{"compound": "orthorhombic Rb2NaKH4", "space_group": "No. 65", "method": "BEEF-vdW", "E_f [eV/atom]": -0.2}